Relaxed structures from a DFT study of one Sr atom on free-standing pristine monolayer 1T-HfS2

They can include metastable forms and reference structures, such as a clean host or a free molecule. Learned potentials proposed many of the starting structures, and made any amorphous part.

A slab (Hf16S32Sr), relaxed in r2SCAN+rVV10:
49
Lattice="14.5334 0 0 -7.2667 12.5863 0 0 0 17" pbc="T T F"
S 0.931 2.634 6.171
S 4.571 2.639 6.202
S 8.141 2.641 6.203
S 11.784 2.634 6.171
S 6.358 5.733 6.201
S -0.91 5.767 6.213
S 2.733 5.763 6.23
S 9.978 5.764 6.232
S -2.73 8.917 6.214
S 0.908 8.917 6.212
S 4.543 8.891 6.169
S 8.172 8.889 6.171
S -4.522 12.078 6.171
S -0.912 12.077 6.231
S 2.702 12.078 6.169
S 6.357 12.063 6.18
Hf -0.909 1.63 7.519
Hf -6.313 10.985 7.518
Hf 4.492 10.987 7.516
Hf 2.788 1.612 7.602
Hf 9.924 1.612 7.6
Hf 11.799 4.732 7.649
Hf 6.355 7.79 7.601
Hf -0.911 7.868 7.647
Hf 2.717 7.857 7.649
Hf 0.892 11.013 7.649
Hf 6.357 1.573 7.691
Hf 0.913 4.733 7.654
Hf 4.537 4.721 7.684
Hf 8.176 4.722 7.69
Hf -4.536 7.856 7.655
Hf -2.714 11.015 7.652
S 0.914 0.529 9.065
S 4.52 0.526 9.109
S 8.194 0.525 9.107
S 11.8 0.529 9.064
S -0.911 3.635 9.068
S 2.715 3.655 9.107
S 6.355 3.673 9.12
S 10 3.654 9.107
S -2.729 6.816 9.106
S 0.91 6.818 9.106
S 4.55 6.835 9.105
S 8.161 6.835 9.108
S -4.576 9.984 9.069
S -0.909 9.969 9.105
S 2.755 9.984 9.065
S 6.355 9.957 9.064
Sr 6.356 12.062 10.831

A slab (Hf16S32Sr), relaxed in r2SCAN+rVV10:
49
Lattice="14.5334 0 0 -7.2667 12.5863 0 0 0 17" pbc="T T F"
S 8.174 8.861 6.139
S -4.501 12.088 6.116
S 6.318 12.088 6.11
S 0.909 2.61 6.188
S 4.589 2.632 6.225
S 11.758 2.633 6.224
S 6.372 5.726 6.211
S 9.976 5.727 6.207
S -0.921 5.761 6.214
S 2.735 5.761 6.211
S -2.733 8.914 6.192
S 0.907 8.926 6.221
S 4.549 8.913 6.191
S -0.879 12.099 6.204
S 2.692 12.099 6.207
S 8.174 2.619 6.258
Hf -6.361 11.015 7.353
Hf 2.773 1.615 7.584
Hf 13.574 1.616 7.579
Hf 0.906 4.728 7.64
Hf 6.347 7.802 7.594
Hf 9.998 7.802 7.594
Hf -0.91 7.87 7.637
Hf 2.721 7.868 7.638
Hf -2.666 11.04 7.582
Hf 4.477 11.038 7.578
Hf 6.374 1.586 7.715
Hf 9.972 1.585 7.715
Hf -2.726 4.726 7.677
Hf 4.538 4.724 7.678
Hf 8.172 4.703 7.713
Hf 0.904 11.008 7.67
S 0.906 0.491 9.017
S -4.578 9.989 9.027
S 6.387 9.987 9.024
S 4.501 0.505 9.098
S 8.173 0.511 9.139
S 11.845 0.503 9.094
S -0.904 3.647 9.094
S 2.715 3.649 9.093
S -2.739 6.838 9.086
S 0.906 6.82 9.091
S 4.55 6.838 9.086
S 8.172 6.861 9.103
S -0.932 9.971 9.092
S 2.745 9.973 9.092
S 6.343 3.679 9.157
S 10.002 3.678 9.152
Sr 8.17 11.018 10.89

A slab (Hf16S32Sr), relaxed in r2SCAN+rVV10:
49
Lattice="14.5334 0 0 -7.2667 12.5863 0 0 0 17" pbc="T T F"
S 0.906 2.58 6.179
S 4.561 2.596 6.168
S 8.174 2.594 6.23
S 11.787 2.595 6.17
S -0.934 5.739 6.17
S 2.747 5.739 6.17
S 6.39 5.747 6.202
S 9.958 5.746 6.203
S 8.174 8.838 6.203
S -2.739 8.867 6.233
S 0.906 8.871 6.213
S 4.552 8.867 6.232
S -4.546 11.992 6.172
S -0.913 12.021 6.213
S 2.726 12.021 6.212
S 6.359 11.993 6.174
Hf 2.769 1.504 7.517
Hf 13.575 1.504 7.52
Hf 0.905 4.734 7.515
Hf 6.369 1.53 7.65
Hf 4.606 4.715 7.598
Hf 11.739 4.716 7.599
Hf 8.173 10.894 7.604
Hf 0.907 10.971 7.646
Hf 9.975 1.531 7.65
Hf 8.172 4.675 7.689
Hf -0.917 7.838 7.653
Hf 2.73 7.837 7.652
Hf 6.354 7.826 7.691
Hf 9.991 7.826 7.693
Hf -2.72 10.961 7.652
Hf 4.533 10.96 7.652
S 0.907 0.477 9.067
S 4.508 0.502 9.067
S 8.172 0.486 9.105
S 11.838 0.501 9.068
S -0.917 3.634 9.063
S 2.73 3.633 9.062
S 6.336 3.63 9.105
S 10.01 3.63 9.107
S 0.907 6.737 9.067
S -2.717 6.757 9.108
S 4.53 6.756 9.107
S 8.172 6.774 9.122
S -4.554 9.939 9.109
S -0.913 9.921 9.107
S 2.725 9.92 9.106
S 6.366 9.939 9.11
Sr 0.907 2.585 10.832
